Calculated properties

According to SevenNet-0 (machine-learned potential), AlAg [P-6m2, No. 187] ([0001] axis strained by +2.4%, remaining dimensions unchanged) has a strain energy per atom of 4.363 meV atom⁻¹ and a tension-positive uniaxial stress of 3.278 GPa.
At the DFT (PBEsol) level, MgGeN2 [R3m] (-1.6% biaxial strain in the (0001) plane) shows a strain energy per atom of 6.803 meV atom⁻¹ and a mean in-plane stress (negative in compression) of -5.684 GPa.
According to PET-MAD-S 1.6 (machine-learned potential), zinc silicon nitride (ZnSiN2) [P3m1, No. 156] (+1.5% shear, axes [11-20] and [1-100]) has a strain energy per atom of 0.767 meV atom⁻¹ and a shear stress component of 1.588 GPa.
At the PBE+rVV10L level, carbon (C) [R-3m, No. 166] (+1% axial strain in the [11-20] direction) shows a strain energy per atom of 2.723 meV atom⁻¹ and a tension-positive uniaxial stress of 9.395 GPa.
According to PET-MAD-S 1.6 (machine-learned potential), K2HF [P4/mmm, No. 123] (+3% (110) biaxial strain, out-of-plane dimension fixed) has a strain energy per atom of 6.535 meV atom⁻¹ and a mean in-plane stress (negative in compression) of 1.581 GPa.
According to DFT (PBE), NiCo2VSi2 [Pmc2_1, No. 26] (biaxially strained by +2.4% in the (001) plane) (remark: doubtful) has a strain energy per atom of 10.81 meV atom⁻¹.
According to PET-MAD-S 1.6 (machine-learned potential), AuCoZr4 [I422, No. 97] (+2.4% shear, axes [100] and [001]) has a strain energy per atom of 1.301 meV atom⁻¹ and a shear stress component of 0.886 GPa.
According to PET-OMat-S (machine-learned potential), Al7Cu [C2/m, No. 12] (biaxially strained by -2.4% in the (001) plane) has a strain energy per atom of 6.750 meV atom⁻¹ and a mean in-plane stress (negative in compression) of -3.152 GPa.
According to PET-OMAD-S (machine-learned potential), rutile-type zinc(II) fluoride (biaxially strained by +0.8% in the (001) plane) has a strain energy per atom of 0.593 meV atom⁻¹ and a mean in-plane stress (negative in compression) of 1.004 GPa.
At the MACE-MPA-0 (machine-learned potential) level, GeTa2C2Sn [P3m1, No. 156] (biaxially strained by +1% in the (0001) plane) shows a strain energy per atom of 1.793 meV atom⁻¹ and a mean in-plane stress (negative in compression) of 1.697 GPa.
According to MACE-MPA-0 (machine-learned potential), In3B3P5As [P3m1, No. 156] (-1% axial strain in the [0001] direction) has a strain energy per atom of 0.793 meV atom⁻¹ and a tension-positive uniaxial stress of -1.358 GPa.
According to DFT (PBEsol), K3Ca2SbO6 [Fddd] (+3.38% shear strain between [001] and [010]) has a strain energy per atom of 2.194 meV atom⁻¹ and a shear stress component of 1.398 GPa.
At the GFN1-xTB (tight binding) level, AlGa5N6 [Cm, No. 8] (-3.6% axial strain in the [010] direction) shows a strain energy per atom of 7.791 meV atom⁻¹ and a tension-positive uniaxial stress of -5.376 GPa.
At the DFT (PBEsol) level, Al5GaSb6 [Pm, No. 6] (+3.38% shear, axes [010] and [100]) shows a strain energy per atom of 3.283 meV atom⁻¹ and a shear stress component of 1.065 GPa.
According to PET-OMAD-S (machine-learned potential), Fe2P-type Pt2Ge [P-62m, No. 189] (+2.25% axial strain in the [1-100] direction) has a strain energy per atom of 2.142 meV atom⁻¹ and a tension-positive uniaxial stress of 2.007 GPa.
At the DFT (PBEsol) level, A7 elemental antimony (biaxially strained by +2.25% in the (11-20) plane) (remark: doubtful) shows a strain energy per atom of 6.565 meV atom⁻¹.